bare Si0.5Ge0.5(100), with buckled dimers (p(2×2)), one impact of a neutral 35 eV Ar atom, incident along the normal, aimed at a point 0.1 Å from the middle of the widest gap between the top atoms, on a line that passes 0.51 Å from Ge 2.9 Å below the top and 1.52 Å from Ge 4.3 Å below the top, slab at 0 K by r²SCAN+rVV10 on r²SCAN geometries (remark: not checked against measurements; not converged with the k-mesh; one trajectory, not a mean) -> lasting energy change (of the relaxed slab and whatever left it, at rest, over the untouched slab and the free projectile) 4.52 eV
Si(100)-(2×1), with one H on each dimer atom, one impact of a neutral 25 eV Kr atom, incident along the normal, on a line that passes 1.92 Å from Si 1.2 Å below the top and 0.14 Å from Si 2.5 Å below the top, slab at 0 K by PBEsol on r²SCAN geometries (remark: not checked against measurements; the slab is thin for this impact; not converged with the k-mesh; a longer run might end differently; one trajectory, not a mean) -> lasting energy change (of the relaxed slab holding the Kr and whatever left it, at rest, over the untouched slab and the free projectile) 8.64 eV
bare amorphous Al2O3, one impact of a neutral 50 eV Ar atom, incident along the normal, on a line that passes 0.83 Å from O 1.5 Å below the top and 1.21 Å from Al 1.9 Å below the top, slab at 0 K by RPBE on r²SCAN geometries (remark: not checked against measurements; one trajectory, not a mean; a learned potential made the glass) -> lasting energy change (of the relaxed slab holding the Ar and whatever left it, at rest, over the untouched slab and the free projectile) 4.75 eV
single WSe2 sheet, one impact of a neutral 25 eV Ar atom, incident along the normal, aimed at a point 0.1 Å from the highest atom, which is Se, on a line that passes 0.10 Å from Se at the top and 1.81 Å from W 1.7 Å below the top, slab at 0 K by PBEsol on r²SCAN geometries (remark: not checked against measurements; one trajectory, not a mean) -> lasting energy change (of the relaxed slab and whatever left it, at rest, over the untouched slab and the free projectile) 5.95 eV